DFT results

| Crystal | Space group | Case | Method | Remark | Result |
|---|---|---|---|---|---|
| CuAu-I ordered InGaAs2 | P-4m2 | Si_{In} center, In and Ga in alternate (001) planes (the real alloy is mostly random), charge +1, D2d symmetry, local vibrational mode: the 2nd highest of 2, 2-fold degenerate | r2SCAN | - | kinetic energy distribution (KED) fraction for the Si atom in the defect 0.82; fraction of the mode's kinetic energy on an As atom 2.42 Å from the defect's Si (largest fraction among 4 such atoms) 0.04; fractional contribution to the mode's kinetic energy from the 2nd largest contributor of 4 arsenic atoms 2.42 Å from the defect's silicon 0.04; proportion of the vibrational mode's kinetic energy carried by an As neighbour 2.42 Å away from the Si of the defect (3rd greatest share of 4 such neighbours) 0.04; 4th largest fractional contribution to the kinetic energy of the mode among the 4 arsenic atoms 2.42 Å from the defect's silicon atom 0.04 |
| cubic Y2O3 | Ia-3 | Ge on Y's site next to Si on Y's site, charge -2, C1 symmetry, local vibrational mode: the 3rd highest of 3, mainly a stretch of O-Si | r2SCAN | - | mode kinetic energy fraction on O at 1.70 Å from the defect's Si 0.46; kinetic energy distribution (KED) fraction for the Si atom in the defect 0.20; mode kinetic energy fraction on O at 1.65 Å from the defect's Si 0.11; mode kinetic energy fraction on O at 1.69 Å from the defect's Si 0.10 |
| 4H-carborundum | P6_3mc | Si_{C}–Si_{C} pair, 4H polytype, charge +2, Cs symmetry, local vibrational mode: the highest of 3, in a phonon gap | r2SCAN | - | kinetic energy distribution (KED) fraction for the Si atom in the defect 0.25; kinetic-energy fraction of the mode carried by the higher-contributing of 2 Si atoms 2.18 Å from the defect's Si 0.20; modal kinetic energy fraction (one Si at 2.52 Å from the defect Si) 0.20; fraction of the mode's kinetic energy on a nearby Si atom 0.10; kinetic energy distribution (KED) fraction of the mode for Si at 2.18 Å from the defect Si (lower-share atom of 2) 0.08; polar angle θ of the displacement relative to c (defect Si) 47 ° |
| hexagonal lanthanum sesquioxide | - | Al_{La}–N_{O} pair, charge -1, at a 4-fold site of O, C1 but nearly Cs symmetry, local vibrational mode: the 4th highest of 4, mainly a stretch of O-Al | r2SCAN | may lie within the host's longitudinal optical band | kinetic energy distribution (KED) fraction for the Al atom in the defect 0.29; mode kinetic energy fraction on O at 1.84 Å from the defect's Al 0.28; KE(O)/KE(mode) for O at 1.82 Å from defect Al (higher ratio of 2 such atoms) 0.06; mode kinetic energy fraction on O at 1.82 Å from the defect Al atom (lower value of 2 such neighbors) 0.05; kinetic energy distribution (KED) fraction for the N atom in the defect 0.03; polar angle θ of the displacement relative to c (defect Al) 10 ° |
| aluminium arsenide | - | C_{As}–H_{i} pair, charge -2, C2v symmetry, local vibrational mode: the 9th highest of 14, mostly of atoms other than the defect's H and C, in a phonon gap | r2SCAN | - | KE(Al)/KE(mode) for Al at 1.98 Å from defect C (higher ratio of 2 such atoms) 0.23; mode kinetic energy fraction on Al at 1.98 Å from the defect C atom (lower value of 2 such neighbors) 0.22; KE(Al)/KE(mode) for Al at 1.79 Å from defect H (higher ratio of 2 such atoms) 0.06; fractional contribution of a nearby aluminum atom to the kinetic energy of the mode (greater of 2 such contributions) 0.06; mode kinetic energy fraction on Al at 1.79 Å from the defect H atom (lower value of 2 such neighbors) 0.05; modal KE fraction (nearby Al, lower value of 2) 0.04 |
| magnesium monoxide | - | Ga_{Mg}–H_{i} pair, charge -2, C3v symmetry, local vibrational mode: the 2nd highest of 2, 2-fold degenerate | r2SCAN | - | kinetic energy distribution (KED) fraction for the H atom in the defect 0.97 |
| 2H-moly disulfide | - | N_{S}–V_{S} pair, 2H polytype, at the measured lattice, charge 0, Cs but nearly C3v symmetry, local vibrational mode: the 3rd highest of 3 | r2SCAN | may lie within the host's longitudinal optical band | kinetic energy distribution (KED) fraction for the N atom in the defect 0.51; fraction of the mode's kinetic energy on a Mo atom 1.93 Å from the defect's N atom (largest fraction among 3 such atoms) 0.10; 2nd largest fractional contribution to the mode kinetic energy among the 3 Mo neighbours 1.93 Å away from the N of the defect 0.09; 3rd highest kinetic energy distribution (KED) fraction among the 3 molybdenum atoms 1.93 Å from the defect's nitrogen 0.08; polar angle θ of the displacement relative to c (defect N) 4 ° |
| gallium monophosphide | - | Si_{Ga}–Si_{Ga} pair, charge +1, C2v symmetry, local vibrational mode: the 4th highest of 6, shared by the defect's Si and Si | r2SCAN | - | 3rd highest kinetic energy distribution (KED) fraction among the 4 phosphorus atoms 2.28 Å from the defect's silicon 0.06; fraction of the mode's kinetic energy on a P atom 2.28 Å from the defect's Si atom (4th largest fraction among 4 such atoms) 0.05; displacement angle θ relative to ⟨111⟩ (other Si of the two in the defect) 20 ° |
| gallium mononitride | - | B_{Ga}–Cd_{Ga} pair, charge -1, C1 symmetry, local vibrational mode: the 2nd highest of 7 | r2SCAN | may lie within the host's longitudinal optical band | kinetic energy distribution (KED) fraction for the B atom in the defect 0.24; mode kinetic energy fraction on N at 1.57 Å from the defect's B 0.20; mode kinetic energy fraction on N at 1.65 Å from the defect's B 0.11; fractional contribution of a nearby nitrogen atom to the kinetic energy of the mode (greater of 2 such contributions) 0.10; modal KE fraction (nearby N, lower value of 2) 0.07; mode kinetic energy fraction on N at 1.69 Å from the defect's B 0.06 |
| indium monophosphide | - | Sn_{In}–H_{i} pair, charge 0, C3v symmetry, local vibrational mode: the 4th highest of 4, mostly of atoms other than the defect's H, in a phonon gap | r2SCAN | - | fraction of the mode's kinetic energy on a P atom 1.44 Å from the defect's H atom 0.71; fraction of the mode's kinetic energy on a nearby Sn atom 0.07 |
| cubic diindium trioxide | - | Al_{In}–Si_{In} pair, charge +1, C1 symmetry, local vibrational mode: the 5th highest of 8 found about its light atoms, mostly of atoms other than the defect's Si and Al | r2SCAN | the structure may be metastable in r2SCAN; the defect has a further local mode, which wasn't calculated | mode kinetic energy fraction on O at 1.84 Å from the defect's Al 0.55; mode kinetic energy fraction on O at 1.97 Å from the defect's Al 0.13; mode kinetic energy fraction on O at 1.85 Å from the defect's Al 0.08; mode kinetic energy fraction on O at 1.70 Å from the defect's Si 0.07; kinetic energy distribution (KED) fraction for the Al atom in the defect 0.05; kinetic energy distribution (KED) fraction for the Si atom in the defect 0.04 |
| polar orthorhombic hafnium(IV) oxide | Pca2_1 | N_{O}–Sc_{Hf} pair, charge +3, at a 3-fold site of O, C1 symmetry, local vibrational mode: the highest of 2 | r2SCAN | - | kinetic energy distribution (KED) fraction for the N atom in the defect 0.61; mode kinetic energy fraction on O at 1.36 Å from the defect's N 0.22; mode kinetic energy fraction on O at 1.37 Å from the defect's N 0.16 |